DFT results

## NH₂ adsorbate on a bare α-Al₂O₃(0001) slab, non-dissociative adsorption, θ = 0.73 nm⁻²
RPBE-D3//r2SCAN+rVV10 results
remark: not checked against measurements
ΔE_ads (negative means binding): -1.64 eV

## CaGa (space group Cmcm), r2SCAN structure, axes a < c < b
HSE06 hybrid DFT results
remark: the lattice has imaginary phonons at 295 K in one or more functionals
ballistic-limit conductance per cross-sectional area, current crossing the (111) plane: 0.475 ×10¹⁵ S/m²

## Li3Pd (space group Fm-3m), r2SCAN structure
r2SCAN + Boltzmann transport with a constant mean free path results
remark: not checked against measurements
transverse orbital magnetoresistance Δρ/ρ at Bλ = 100 T nm (averaged over three axes): 1.3 %
transverse orbital magnetoresistance Δρ/ρ at Bλ = 1000 T nm (averaged over three axes): 23 %
orbital LMR at B × MFP = 100 T nm (mean of three axes): 0.35 %
orbital LMR at B × MFP = 1000 T nm (mean of three axes): 5.2 %

## zb-AlN:Sc with Sc on 25% of cation sites, zero pressure, one Al₃₆Sc₁₂N₄₈ SQS
DFT-LDA results
remark: not checked against measurements
ΔE relative to wurtzite: 106.5 meV per formula unit

## decomposition of *N₂ to 2 *N over tetragonal WSi₂(112) with silicon termination
r2SCAN+rVV10//rev-vdW-DF2 results
remark: the same calculation in rev-vdW-DF2 missed its lab check; the surface itself rearranges
activation energy (Ea) relative to the adsorbed reactant state: 1.02 eV
energy of the activated complex relative to the reactant in the gas phase: 0.89 eV

## amorphous mixed oxide of indium, gallium and zinc in the atomic proportions 10:1:1, O atom (bonded to 4 In; 3.61 Å from the defect) at an O vacancy holding one H (charge -1; as H on metal; the missing O was bonded to 4 In; nearest metals In at 1.7 Å, In at 1.9 Å, In at 2.2 Å, In at 3.1 Å and In at 3.7 Å)
HSE06 on r2SCAN geometries results
remark: such values missed their lab check; a learned potential made the glass; it may ionize in a larger cell; metals trap two of the electrons, and in HSE06 such forms are almost never as stable as charge +1
oxygen-17 quadrupolar coupling C_Q: -0.87 MHz

## Mo(110), with half a layer of O in threefold hollows (2×1), Al atom (bonded to 2 C and Cl, and to O of the surface) of intact adsorbed AlMe2Cl, coverage 0.89 per nm²
RPBE ΔSCF on r2SCAN+rVV10 geometries results
remark: not checked against measurements; at best metastable, as a reacted form is lower
Al 2p3/2 binding energy plus the adsorbate-free surface's work function, minus the 2p3/2 binding energy of Al bonded to 2 C and Cl in gaseous AlMe2Cl: -1.98 eV

## step in which surface-bound Al(CH₃CH(CH₂)CH₃)3 and ScCl₃ react to leave Al(CH₃CH(CH₂)CH₃)3Cl and ScCl₂ bound to the (111) face of Al₃Sc terminated by aluminum and scandium
harmonic transition-state theory on RPBE//rev-vdW-DF2 results
remark: only an estimate, as no saddle converged
200 °C forward rate constant per site at unit coverages, log10(k/s⁻¹): 3.2
300 °C forward rate constant per site at unit coverages, log10(k/s⁻¹): 4.7
400 °C forward rate constant per site at unit coverages, log10(k/s⁻¹): 5.8
log10 of the reverse reaction rate per site in s⁻¹ at unit coverages and 300 °C: 12.3

## Te-substitutional C in freestanding ML GaTe
HSE06 hybrid DFT results
remark: such sites, shapes and spins missed their lab check
net spin magnetic moment (q = -1): 1 Bohr magnetons
separation between the C atom and its closest neighbour, Ga, for q = -1: 1.98 Å
q_Bader(C), charge state -1: -1.24 e
net spin magnetic moment (q = -2): 0.0 Bohr magnetons
separation between the C atom and its closest neighbour, Ga, for q = -2: 1.93 Å
q_Bader(C), charge state -2: -1.44 e

## a-InGaZnO₄ (cooling rate 3 K/ps), O atom (bonded to 1 In, 1 Ga and 1 Zn at 1.85 to 2.09 Å), defect-free, melt-quenched sample 1
r2SCAN with semicore states results
remark: such values missed their lab check; a learned potential made the glass
oxygen-17 quadrupolar coupling C_Q: 5.31 MHz

## Ga1 P1 (space group F4̄3m), Mn_Ga substitutional defect at a 30° Shockley partial with P core, Burgers vector 1/6⟨112⟩, line along ⟨110⟩, glide plane (111), core structure: glide set, with its core atoms paired along the line, one defect per 15.4 Å of line
HSE06 on r2SCAN geometries results
remark: the same calculation in r2SCAN missed its lab check in Si; includes the potential of a charged line, which depends on the cell
dislocation binding energy of the defect with charge -1, positive if attractive: 0.65 eV

## amorphous HfO₂ with 6.7×10¹⁴ OH/cm², reaction C4H12NSi* + H2O → C4H13NOSi + H* at a full inhibitor layer of bis(dimethylamino)dimethylsilane (bound by SiMe2(NMe2)2 + H* → SiC4H12N* + C2H7N; 1.7 per nm²), 1.19 nm² periodic slab, gas held at 10 Pa
transition-state theory on HSE06-D3(BJ)//r2SCAN+rVV10 results
remark: r2SCAN+rVV10 missed its lab check on layers' densities and losses; one patch of a glass that a learned potential made; the saddle covers only part of the step; with estimated vibrations
log10 of the net rate per site in s⁻¹ at 150 °C, ignoring competing reactions: -11.6
log10 of the net rate per site in s⁻¹ at 250 °C, ignoring competing reactions: -9.3
log10 of the net rate per site in s⁻¹ at 350 °C, ignoring competing reactions: -7.7
log10 of the net rate per site in s⁻¹ at 450 °C, ignoring competing reactions: -6.5

## polar Pca2₁ ZrO₂ containing La on 6.25% of cation sites together with compensating O-site vacancies on 1.56% of O sites, (001)-oriented film at -1% biaxial strain, single Zr₃₀La₂O₆₃ special quasirandom structure
r2SCAN+rVV10 results
Bader charge of La (average): 2.14 e
Bader charge of Zr (average): 2.68 e
Bader charge of O (average): -1.34 e

## amorphous mixed oxide of indium, gallium and zinc in the atomic proportions 1:2:1, Zn atom (bonded to 4 O; 3.78 Å from the defect) at an O vacancy (charge 0; the missing O was bonded to 1 In, 2 Ga and 1 Zn; nearest metals Ga at 1.6 Å, In at 1.7 Å, Ga at 2.1 Å, Zn at 2.5 Å and Zn at 3.6 Å)
HSE06 on r2SCAN geometries results
remark: such values missed their lab check; a learned potential made the glass
nuclear quadrupole coupling constant C_Q of ⁶⁷Zn: -23.6 MHz

## Ruddlesden-Popper Sr4Ti3O10 with 1 Zr for Ti in 2 formula units, stress-free, space group C2/m, the ideal Ruddlesden-Popper cell's axes a ≤ b
PBEsol on r2SCAN+rVV10 geometries results
remark: this method missed its lab check
optical dielectric constant ε_opt (E ∥ a): 5.49
bb component of the electronic dielectric tensor: 5.49
ε∞ along c: 5.31

## Al1 Sb1, Cr interstitial defect (Crᵢ)
HSE06 hybrid DFT results
r_min(Cr–Al), charge state q = +1: 2.75 Å